In the lab, Ta4Al (phase not stated) shows a formation enthalpy of -43.5 kJ/mol, or -0.0902 eV/atom (298 K, Knudsen effusion mass spectrometry). With r²SCAN, we obtain for Ta4Al (Fmmm) an energy of formation of -0.08 eV per atom. With revTPSS, we obtain for WMoTe4 (Amm2) (remark: doubtful: it includes the strain energy of another functional's geometry) an energy of formation of -0.19 eV per atom. Calculations on Ag3Pd2Sn (C2) (at 5 GPa) with r2SCAN+SOC yield a theoretical band gap of 0.00 eV. Calculations on Au2Ag2Sn (C2/c) with PET-OMat-S (machine-learned potential) yield a shear modulus (Hill average) of 11.60 GPa, a Young's modulus (Hill average) of 33.28 GPa, a Poisson's ratio (Hill average) of 0.434, a longitudinal speed of sound in a polycrystal of 2.812 km/s, a transverse speed of sound in a polycrystal of 0.959 km/s and an elastic Debye temperature of 121.3 K. Calculations on CsLiZnTe2 (I-4m2) with WC yield an energy of formation of -0.87 eV per atom. Calculations on Cd7ZnSeTe7 (R3m) with PBEsol yield a mean electron mass of 0.05 electron masses. Calculations on CS2 (P4_2/mnm) (under 0.5 GPa pressure) with r2SCAN+D3(BJ) yield a volume of 25.0 Å³ per atom. Calculations on Cs2Ba2STe2 (C2/m) with HSE06 yield a mean electron mass of 0.28 electron masses. Calculations on Cu12In3Sn (P4/mmm) with SevenNet-l3i5 (machine-learned potential) yield a lowest optical phonon at the zone centre (negative if imaginary) of 39.23 cm⁻¹. With PBEsol, we obtain for Ta3Ir3Ge2Si (P-62m) (remark: doubtful: the average over energy may be far from the value at the Fermi level itself, and can even change the other way) a density of states within about 0.2 eV of the Fermi level of 0.853 states/eV per atom. With r²SCAN, we obtain for MgZrCoIn (F-43m) an energy of formation of -0.13 eV per atom. With r²SCAN, we obtain for MgTi2O4 (Fd-3m) (-2.4% biaxial strain in the (111) plane) a density of states within about 0.4 eV of the Fermi level of 0.577 states/eV per atom, an energy relative to the unstrained cell of 11.18 meV/atom and a mean in-plane stress, positive in tension of -6.754 GPa. With vdW-DF2, we obtain for YCu2O4 (I4_1/a) ((001) biaxial strain, ε = +3%) a density of states within about 0.4 eV of the Fermi level of 0.375 states/eV per atom, a spin polarisation near the Fermi level of 26.51 % and a largest spin moment on one atom of 0.258 μB. Calculations on Cu2SiSe4 (I-42m) with r²SCAN yield a volume of 22.1 Å³ per atom. Calculations on Cu6SiGe (Pmm2) (uniaxially strained by -3% along [100]) with r²SCAN yield a density of states within about 0.2 eV of the Fermi level of 0.263 states/eV per atom, an energy relative to the unstrained cell of 6.079 meV/atom and a uniaxial stress, positive in tension of -5.368 GPa. Calculations on TlIrS2 (P6_3/mmc) with BEEF-vdW yield a bulk modulus of 62 GPa.